Task: estimate the r2SCAN result for neutral interstitial Te (Te<sub>i</sub>) in SnGe<sub>5</sub>Te<sub>6</sub> (Cm, no. 8) (supercell size: 36 atoms).
Answer: max. displacement of host atoms 1.104 Å

Q: What does vdW-DF2 give for K<sub>3</sub>Ag<sub>2</sub>F<sub>7</sub> (Ccce, no. 68) (remark: doubtful: it includes the strain energy of another functional's geometry)?
A: The E<sub>f</sub> is -2.33 eV/atom.

Task: estimate the r2SCAN result for the (11-20) surface of YGa3Al2 (P-3m1) (6.8 Å film) (remark: doubtful).
Answer: near-Fermi-level density of states (DOS, window half-width ≈ 0.2 eV) 0.409 states/eV per atom

Task: estimate the PET-OMat-S (machine-learned potential) result for Ga-site Sn (SnGa) in LaGa (C2/c, no. 15) (1/14 substitution).
Answer: substitution energy -0.52 eV

Task: estimate the PBEsol result for Cu<sub>2</sub>HfS<sub>3</sub> (C2/m, no. 12) (remark: without LO-TO splitting).
Answer: highest phonon wavenumber at q = 0 (without LO–TO splitting) 360 1/cm

Task: estimate the HSE06+D3(BJ) result for a two-dimensional (2D) nanosheet of ZrTiSe<sub>4</sub> (C2/m, no. 12) (2-layer).
Answer: calculated bandgap 0.51 eV

Q: What does MS0 give for the (001) surface of ScPdSi (Pnma) (14.9 Å film) (remark: doubtful: it includes the strain energy of another functional's geometry)?
A: The surface energy σ is 1.90 J/m2.

Q: What does BEEF-vdW give for a two-dimensional (2D) nanosheet of Hf<sub>3</sub>TaS<sub>2</sub>Se<sub>6</sub> (P2/m, no. 10) (2-layer)?
A: The calculated bandgap is 0.00 eV.

Task: estimate the PBEsol result for the (11-20) surface of CaPtP (P63/mmc) (4.0 Å film).
Answer: near-Fermi-level density of states (DOS, window half-width ≈ 0.2 eV) 0.800 states/eV per atom

Q: What does r2SCAN give for a (10-11) slab of dititanium nitride (Ti<sub>2</sub>N) (P-31m, no. 162) (thickness t = 6.5 Å)?
A: The surface energy σ is 2.41 J/m2.

Task: estimate the PET-OMat-S (machine-learned potential) result for Sn-site Sb (SbSn) in a sheet of SnGeSe<sub>4</sub> (1/4 substitution).
Answer: substitution energy 0.55 eV

Task: estimate the r2SCAN result for neutral interstitial Ga (Ga<sub>i</sub>) in Ga<sub>2</sub>Al<sub>3</sub>BAs<sub>6</sub> (Cm, no. 8) (supercell size: 72 atoms).
Answer: max. displacement of host atoms 1.153 Å